{"formula": "HfCrN2", "sg": "P4/mmm", "xc": "SevenNet-l3i5 (machine-learned potential)", "K_0 [GPa]": 241}
{"formula": "tetragonal TiTaRu2", "sg": "P4/mmm", "xc": "PBEsol", "K_0 [GPa]": 251}
{"formula": "hexagonal Li8RhO6", "sg": "P6_3cm", "xc": "MACE-MPA-0 (machine-learned potential)", "K_0 [GPa]": 76}
{"formula": "Al3Ag", "sg": "Pm-3m", "xc": "EAM (force field)", "K_0 [GPa]": 96}
{"formula": "tetragonal TaVC2", "sg": "P4/mmm", "case": "with the lattice vectors of TaNbC2", "xc": "optB88-vdW", "K_0 [GPa]": 201}
{"formula": "cubic Cd3HgS4", "sg": "P-43m", "xc": "PBEsol", "K_0 [GPa]": 62}
{"formula": "rhombohedral CaSc2SnO6", "sg": "R-3", "xc": "PBE", "K_0 [GPa]": 124}
{"formula": "orthorhombic MgZnO2", "sg": "Pmn2_1", "xc": "PBEsol+U", "K_0 [GPa]": 135}